DFT results

TiVPd4 (space group C2/m) by r2SCAN → mean Ti–neighbor distance (12 nearest neighbors) 2.739 Å
TaTi3Ru4Ni4Pt4 (space group Immm) by r2SCAN → mean Ti–neighbor distance (12 nearest neighbors) 2.684 Å
Zr2TiCo3Cu6 (space group Fmmm) by r2SCAN → mean Ti–neighbor distance (12 nearest neighbors) 2.619 Å